Computed values

| formula | case | method | remark | result |
|---|---|---|---|---|
| otherwise H-covered Si(001)-2×1 with rebonded SB steps | reaction H2O(g) → OH* + H* (dissociative adsorption) at the two atoms of the upper terrace's last dimer (bare Si and bare Si), 4.73 nm² cell | RPBE//r2SCAN+rVV10 | r2SCAN+rVV10 missed its lab check on barriers | forward reaction barrier from the adsorbed state 0.21 eV; transition-state energy relative to the separated reactants -0.11 eV; backward reaction barrier 2.11 eV |
| hydrogen-terminated 4H-SiC(0001) with one Si-H bond per top-layer Si atom | etch step (*C)3SiH + Br(g) → (*C)3Si• + HBr(g) (Br• taking H), periodic slab with a lateral area of 0.98 nm² | RPBE//r2SCAN+rVV10 | r2SCAN+rVV10 missed its lab check on barriers; no saddle was found; on the hexagonally stacked one of this polytype's two terraces; semilocal DFT tends to lower or remove radicals' barriers | ΔE‡ relative to the adsorbed reactants 0.17 eV |